Calculated properties

harmonic transition-state theory on RPBE//rev-vdW-DF2 run on the reaction H2O2* → 2 OH* on Mo(110) (remark: no saddle, as the path falls straight to the products; a reactant or product has no intact minimum) finished: log10(k_rev/s⁻¹) at 300 °C, per site at unit coverages = -27.7